First-principles data

Task: estimate the HSE06 result for the (100) surface of Ag2S3 (Fdd2) (12.0 Å film).
Answer: ionization energy 6.1 eV

Q: What does LDA give for an Al4P3As(11-20) slab (P3m1, No. 156) (9.7 Å film)?
A: The ionization energy is 5.8 eV.

Q: What does PBEsol give for a (010) slab of strontium cadmium phosphide (Sr3Cd2P4) (C2/m, No. 12) (8.6 Å film)?
A: The ionization energy is 3.2 eV.

Q: What does HISS+SOC give for a sheet of CdHgAsBr (Pmma) (2 layers)?
A: The ionization energy is 6.3 eV.

Q: What does HSE03 give for a CsK2AsO4(100) slab (I-42m, No. 121) (6.4 Å film)?
A: The ionization energy is 5.1 eV.

Q: What does PBEsol give for a pyrite-type PbO2(001) slab (Pa-3, No. 205) (5.4 Å film)?
A: The ionization energy is 7.5 eV.

Q: What does HISS give for oxygen incorporated on the fluorine sublattice (O_F) (site 6 of 6) in a sheet of copper vanadium fluoride (CuV2F12) (8.33% O) (remark: doubtful)?
A: The ionization energy is 10.3 eV.

Q: What does r2SCAN give for a Pb2SeO4F2(110) slab (C2/c, No. 15) (8.7 Å film)?
A: The ionization energy is 6.2 eV.

Task: estimate the rev-vdW-DF2 result for a 2D form of yttrium iodide (YI3) (R-3, No. 148) (2 layers).
Answer: ionization energy 6.6 eV

Task: estimate the HSE06+D3 result for a 2D form of indium telluride (In2Te3) (C2/m, No. 12) (1 layer).
Answer: ionization energy 5.3 eV

Q: What does HSE06 give for a SnSiGe2(010) slab (Pmc21, No. 26) (21.3 Å film, hydrogen-capped)?
A: The ionization energy is 4.4 eV.

Q: What does PBEsol give for a hexagonal Gd2O2S(11-20) slab (P-3m1, No. 164) (7.6 Å film)?
A: The ionization energy is 4.4 eV.

Task: estimate the LDA result for a Rb2Au2SeTe(010) slab (Amm2, No. 38) (7.0 Å film) (remark: doubtful: the cells may differ in a second way, such as a distortion that only some of them made, so their differences needn't come from the stated change).
Answer: ionization energy 4.6 eV

Q: What does SOGGA give for a 2D form of SiS?
A: The ionization energy is 4.9 eV.

Task: estimate the PBEsol result for a PbCd2STe2(11-20) slab (P3m1, No. 156) (9.3 Å film).
Answer: ionization energy 5.1 eV

Q: What does PBEsol give for a thin film exposing the (11-20) face of MgCN2 (about 8 Å thick, with Zn for the outermost Mg)?
A: The ionization energy is 5.7 eV.